DFT results

Crystal & Symmetry & Case & Method & Estimated lowest Eu²⁺ 4f→5d absorption energy [eV] \\
\hline
LiSrAlF$_6$ (LiSAF) & - & - & r²SCAN+U ΔSCF, scaled to measurement & 3.39 \\
olivine-type Ca$_2$SiS$_4$ & - & site: Ca2 & r²SCAN+U ΔSCF, scaled to measurement & 2.45 \\
potassium aluminum oxide K$_5$AlO$_4$ & I222 & - & r²SCAN+U ΔSCF, scaled to measurement & 1.48 \\
barite-type SrBeF$_4$ & - & - & r²SCAN+U ΔSCF, scaled to measurement & 3.66 \\